crystal & space group & system & method & remark & result \\
\hline
TlGeS & R-3m & - & vdW-DF3-opt2 & - & density 6.40 g/cc; E$_{compound}$ − E$_{competing}$ phases 270 meV per atom; total DOS at the Fermi energy 0.01 per eV per atom \\
W$_2$SnO$_8$ & P2/c, No. 13 & temperature: 300 & Boltzmann equation in PET-MAD, on a structure that the potential relaxed and DFT didn't & - & Tr(κ$_L$)/3 at room temperature (BTE, ML interatomic potential) 7.98 W m⁻¹ K⁻¹; largest eigenvalue of the κ$_l$ tensor at room temperature (MLIP + BTE) 9.17 W m⁻¹ K⁻¹; MLIP-BTE phonon thermal conductivity at room temperature, minimised over all directions 7.02 W m⁻¹ K⁻¹; lattice thermal conductivity anisotropy ratio κ$_{max}$/κ$_{min}$ at room temperature (BTE, machine-learned potential) 1.31; orientation-averaged phonon thermal conductivity at room temperature excluding phonon-isotope scattering (BTE with MLIP force constants) 8.03 W m⁻¹ K⁻¹; mean relative phonon linewidth at room temperature (BTE, machine-learning potential) 1.35 % \\
LaCa$_3$ & P4/nmm, No. 129 & - & r2SCAN & the magnetic order is undecided & magnetic moment 0.03 μ_B/atom \\
O3-sodium chromium oxide & R$\bar{3}$m, No. 166 & double counting: following, kelvin: 600 & r²SCAN+DMFT at 600 K & - & proportion of states on the magnetic ions at the poorer edge of the DMFT band gap, defined as 0 if the gap is absent or set by a broad band 81 % \\
Sc3Co3Al & Cmcm & - & r2SCAN & - & largest site-resolved magnetic moment 1.10 μ_B; saturation magnetic polarisation J$_s$ 0.00 T; magnitude of the spin polarization at the Fermi level 0.00 %; E(lowest non-FM order) − E(FM) -17 meV per magnetic atom \\
TlSeS2 & P1 & - & r²SCAN+rVV10 & - & formation energy per atom -0.11 eV atom⁻¹ \\
Zn$_3$PdSc$_4$ & Im$\bar{3}$m, No. 229 & spin-orbit: if heavy & r2SCAN & - & electrical resistivity of a square nanowire 8 nm wide at room temperature (r2SCAN, with any SOC correction) 54.3 μΩ cm \\
ordered YMg$_{0.75}$Zn$_{0.25}$ & P4/mmm, No. 123 & - & r2SCAN & - & shear elastic modulus 29 GPa; Young's modulus of elasticity 72 GPa \\
In4SnS8 & R3m & temperature: 600, carriers: holes, doping: 19 & r2SCAN & - & ratio of the maximum p-type power factor along the best axis to the worst-axis power factor at the same carrier concentration (AMSET, 600 K) 1.4; figure of merit zT at 600 K and optimal hole doping, using an assumed value of κ$_l$ 0.36; hole deformation potential Ξ$_h$ 1.5 eV; ε$_{inf}$ specified in the AMSET settings 6.5 \\
Hg$_3$Pr$_7$ & P6$_3$mc, No. 186 & - & r2SCAN & - & incompressibility 42 GPa \\
ZnBaOSe & Cmcm, No. 63 & temperature: 300 & r2SCAN & - & κ$_L$ along c at room temperature (r2SCAN-BTE) 2.99 W m⁻¹ K⁻¹; lattice thermal conductivity enhancement on isotopic purification at room temperature (r2SCAN) 0.8 % \\
CuGeSiP$_3$ & Cm, No. 8 & - & HSE06 & - & theoretical smallest valence-to-conduction band separation at the same k-point 0.42 eV; density 3.83 g/cc; E$_{compound}$ − E$_{competing}$ phases 8 meV per atom \\
geikielite (magnesium titanium trioxide) & R$\bar{3}$, No. 148 & (0001) facet & r²SCAN+U & - & surface energy σ 1.21 J/m^2 \\
SrGa2Se2S2 & Fddd & - & r²SCAN+rVV10 & - & density 4.30 g/cc; E$_{compound}$ − E$_{competing}$ phases -2 meV per atom; E$_{coh}$ per atom 4.09 eV atom⁻¹ \\
In$_5$AuBa$_2$ & Cmcm, No. 63 & - & r2SCAN & - & volume 30.1 Å³/atom \\
Sn5Se6 & C2/m & - & r²SCAN+rVV10 & - & density 5.96 g/cc; E$_{compound}$ − E$_{competing}$ phases 46 meV per atom; E$_{coh}$ per atom 3.47 eV atom⁻¹; total DOS at the Fermi energy 0.33 per eV per atom \\